DFT results

BCl4KO12S4 (Cc) | r2SCAN | average Bader volume of K 20.9 Å³ | average Bader volume of B 1.1 Å³ | average Bader volume of S 5.1 Å³ | average Bader volume of Cl 31.7 Å³ | average Bader volume of O 17.8 Å³
Br2F4NaSb (P42/m) | r2SCAN | average Bader volume of Na 9.4 Å³ | average Bader volume of Sb 10.2 Å³ | average Bader volume of Br 38.0 Å³ | average Bader volume of F 17.3 Å³
Ca6O8Sb (Fm-3m) | r2SCAN | average Bader volume of Ca 12.0 Å³ | average Bader volume of Sb 11.8 Å³ | average Bader volume of O 16.9 Å³
Al2NiTm (Cmcm) | r2SCAN | average Bader volume of Tm 16.0 Å³ | average Bader volume of Ni 26.2 Å³ | average Bader volume of Al 13.0 Å³